Crystal, Symmetry, System, Theory, Remark, Substitutional energy [eV]
Al2In3As4Sb, C2, "zinc-on-aluminum substitution (Zn(Al)) (next to 4 As), 1 of 6 replaced", DFT (PBEsol), -, 0.9
ζ-Sn3Cu10, P63/m, "nickel-on-copper substitution (Ni(Cu)) (site 1 of 4), 1 of 20 replaced", PET-OMat-S (machine-learned potential), -, 0.0
V5Sb4, I4/m, "molybdenum-on-vanadium substitution (Mo(V)) (12-fold site), 1 of 15 replaced", r²SCAN+SOC, -, 0.1
Ti5Ge3, P63/mcm, "Pt substituting for Ge, 1 in 12", DFT (PBEsol), -, 0.4
Al2MnWO8, Cmmm, "Cd substituting for Al, 1 in 4", DFT-LDA, doubtful: it includes the strain energy of another functional's geometry, 6.8
Ca3GeN, Pm-3m, "Si substituting for Ge, 1 in 8", r2SCAN meta-GGA, -, 0.6
ZnNiPd2Sc4, R-3m, "cadmium-on-zinc substitution (Cd(Zn)), 1 of 4 replaced", r2SCAN meta-GGA, -, 0.3
skutterudite Pt4BaGe12, -, "aluminum-on-platinum substitution (Al(Pt)), 1 of 8 replaced", HSE06 hybrid DFT, -, 1.7